DFT results

1. HfCuGe (space group No. 194): r2SCAN volume 15.9 Å3/atom
2. Fr2Na3I2Cl3 (space group No. 8): r2SCAN volume 37.0 Å3/atom
3. BaCaPbBi (space group Pmmm): PBEsol volume 33.2 Å3/atom
4. Pb3Sn2Se2Te3 (space group No. 160): r2SCAN volume 31.6 Å3/atom
5. Cd3ZnS3Te (space group No. 6): SevenNet-0 (machine-learned potential) volume 26.9 Å3/atom
6. Ti3B4 (space group No. 71): PBEsol volume 9.5 Å3/atom
7. CaZrPd2 (space group P4/mmm): HSE12 volume 20.8 Å3/atom
8. RuCu (space group No. 51): HSE12 volume 12.8 Å3/atom
9. Sc2Mn3Fe (space group R-3m): SevenNet-0 (machine-learned potential) volume 13.9 Å3/atom
10. HfNb3S6Te2 (space group No. 156): rVV10 volume 22.6 Å3/atom
11. Al5N2P2As (space group R3m): HSE06 volume 16.5 Å3/atom
12. Na2Li2SrP2 (space group No. 166): r2SCAN+D3(BJ)-ATM volume 20.4 Å3/atom
13. AgAlSn (space group No. 216): HSE06 volume 22.0 Å3/atom
14. Zr2C (space group R-3m): PET-OMAD-S (machine-learned potential) volume 16.9 Å3/atom
15. ZrGe5Ta2C2 (space group No. 139): r2SCAN volume 15.8 Å3/atom
16. YC6 (space group No. 166): HSEsol volume 9.9 Å3/atom
17. LiYTe2 (space group No. 156): TM volume 30.3 Å3/atom
18. HgZnSSe (space group No. 156), (0001) biaxial strain, ε = +1%: r2SCAN volume 24.5 Å3/atom
19. TaVGe (space group No. 74): r2SCAN volume 15.0 Å3/atom
20. SrMgCu2 (space group No. 160): r2SCAN+D3(BJ) volume 22.6 Å3/atom
21. BaMg3Te4 (space group P4/mmm): r2SCAN volume 31.8 Å3/atom
22. LiAgPb2I6 (space group No. 146): MACE-MPA-0 (machine-learned potential) volume 39.3 Å3/atom
23. YZn3Al2 (space group No. 191): r2SCAN+SOC volume 17.3 Å3/atom
24. YSc2InN4 (space group P4mm): r2SCAN volume 12.7 Å3/atom
25. Y2CuZnAs2O2 (space group P-4m2), +1.6% biaxial strain in the (110) plane: r2SCAN volume 17.2 Å3/atom
26. SrH4O2Br2 (space group No. 12): HSEsol volume 20.8 Å3/atom
27. Lu2ZrIn (space group P4/mmm): HSE06 volume 25.9 Å3/atom
28. AgCu2Al3 (space group P-3m1): HSE06 volume 14.5 Å3/atom
29. YPSe4 (space group No. 2): MACE-MPA-0+D3(BJ) (machine-learned potential) volume 25.7 Å3/atom
30. ordered Al0.375In0.625 (space group No. 38): HISS volume 22.9 Å3/atom
31. PbCdSn2Te2Se2 (space group No. 47): optB88-vdW volume 29.9 Å3/atom
32. AgHSe (space group Aem2), +1% biaxial strain in the (100) plane: SCAN+rVV10 volume 20.1 Å3/atom